First-principles data

Within r2SCAN+rVV10, SrPbI (space group P4/nmm) is found to have a lowest principal plasma energy of 0.33 eV, a total solar absorptance of a smooth, flat surface of 41 %, a Q_LSP (−ε′/ε″) at 633 nm of 0.79 and a R(633 nm) of 67 %.
MgCaLi2Cl6 (space group R3, rhombohedral) was studied in DFT (r2SCAN), where its average volume per atom equals 22 Å³ per atom.
Chevrel phase Mo6LiS8 was studied in DFT (r2SCAN), where its spin polarization of the current (negative for minority spin) equals 0.0 %.
Within r2SCAN+rVV10, CsP2 (space group P2_1/m, monoclinic) (no spin) is found to have a computed band gap of 0.0 eV.
In2Ge2O7 (space group Fd-3m, cubic) was studied in DD-r2SCANH with spin-orbit coupling, where its DD-r²SCANH Eg(min. direct) − Eg(fundamental) equals 0.00 eV.
FeLiSe2 (space group I-42d, tetragonal) was studied in DFT (r2SCAN), where its average electron effective mass equals 2.19 mₑ.
PtBaSb (space group P-6m2, hexagonal) (element: Sb) was studied in r2SCAN+rVV10, harmonic, where its r2SCAN frequency of the lowest optical mode at Γ (negative values denote imaginary frequencies) equals 56 1/cm, its largest vibrational wavenumber at the Brillouin-zone centre (r2SCAN, LO shift omitted) equals 180 1/cm, its lowest r2SCAN phonon frequency at zone-boundary points q = G/2 (negative if imaginary) equals 38 1/cm, its largest imaginary phonon frequency (r2SCAN, given as negative, 0 if none) equals 0 1/cm, its ω_max (r2SCAN) equals 185 1/cm and its phonon DOS centroid (r2SCAN) equals 94 1/cm.
Within PBEsol, Reuss's bound at 300 K, Th2Y2SbAs3 (space group R-3m, rhombohedral) is found to have a Reuss-averaged bulk modulus at 300 K (PBEsol) of 86 GPa.
Within DFT (r2SCAN), SnSr4Te5 (space group Imm2, orthorhombic) is found to have a r2SCAN-calculated ε_inf of 7.71.
Ru2YSi2 (space group I4/mmm, tetragonal) was studied in PBEsol, at 300 K with vibrations, where its finite-temperature volume V at 300 K (DFT-PBEsol, vibrations included) equals 16.39 Å³ per atom.
Within r2SCAN, of the electrons alone, at long wavelengths, LiMgSCl (space group Pmn21) is found to have a refractive index of 1.741 and an optical anisotropy Δn of 0.057.
HgMnBr4 (space group R-3m) was studied in r2SCAN+U+rVV10, where its closest approach in energy of the top valence band to the next lower band around the VBM equals 0.00 eV, its mh* along the lightest direction equals 1.68 mₑ, its hole effective mass in the heaviest direction equals 10.7 mₑ and its vertical energy spacing from the valence band edge to the next band below equals 0.00 eV.